compound	symmetry	case	theory	energy of formation [eV/atom]	expt.
CsVN2	C2/c	-	r2SCAN meta-GGA	-0.83	-
Mg4Ti3O10	P-1	-	r2SCAN meta-GGA	-3.19	-
Cd5Se4S	P3m1	-	r²SCAN+rVV10	-0.73	-
Mn3HF5	Cmmm	-	r²SCAN+U	-2.44	-
C6Nb5Sc	P-3m1	-	r2SCAN meta-GGA	-0.68	-
GeMg2O4	I-42d	-	r2SCAN meta-GGA	-2.49	-
Fe2TaGa	Fm-3m	no spin	r2SCAN meta-GGA	-0.14	-
As2Cd3Ga2SSe2	Cm	-	r2SCAN meta-GGA	-0.62	-
LiYTi2O6	Pmc21	-	r2SCAN meta-GGA	-3.38	-
Mg2O12Si5	C222	-	r2SCAN meta-GGA	-2.98	-
BeB2O4	Pna21	-	r2SCAN meta-GGA	-2.67	-
Ga2LaO6Y	R3	-	r2SCAN meta-GGA	-2.94	-
Bi2CCa6	P4/mmm	-	r2SCAN meta-GGA	-0.62	-
antifluorite Li2Te	Fm-3m	-	r²SCAN+rVV10	-1.18	formation enthalpy = -355.64 kJ/mol (298.15 K)
Lu4HfGe2O12	Cm	-	HSE06 hybrid DFT	-3.12	-
B2LiMg6	P-6m2	-	DFT (PBEsol)	-0.04	-
MgNiO2	Imma	-	r²SCAN+U	-2.16	-
Cl6ErMgRb	P312	-	r²SCAN+rVV10	-2.47	-
Au21Pt4Sb4Sc25Sn21	R3m	-	r²SCAN+rVV10	-0.92	-
Bi2La2O3Ti2	I4/mmm	-	r2SCAN meta-GGA	-2.34	-
Ba2Sr2Ga3Al3O12Te	P23	-	r2SCAN meta-GGA	-2.80	-
In2S3	R-3m	-	r2SCAN meta-GGA	-0.73	In2S3 (I41/amd): formation enthalpy = -82.8 kcal/mol (Knudsen mass spectrometry)
MoO3	Ama2	-	r2SCAN meta-GGA	-2.00	MoO3 (orthorhombic, Pnma): formation enthalpy = -745 kJ/mol (298 K)
Ni5Ge3	P63/mcm	-	r2SCAN meta-GGA	-0.19	-
Ta2WMo3	Amm2	-	r2SCAN meta-GGA	-0.17	-
In2MgS4	R-3m	-	r²SCAN+rVV10	-1.00	-
ClGaHf3InN3Se	P-3	-	r²SCAN+rVV10	-1.59	-
CdHg5S6	Cm	-	HSE06 hybrid DFT	-0.33	-
B6Ir4La3Ru4	Fmmm	-	r2SCAN meta-GGA	-0.68	-
Cu2In3Sn	P-4m2	-	r2SCAN meta-GGA	-0.05	-
Cu2O8Sr5	I4/mmm	-	r²SCAN+U	-2.30	-
CuGe2Ni3	P6/mmm	-	DFT (PBEsol)	-0.14	-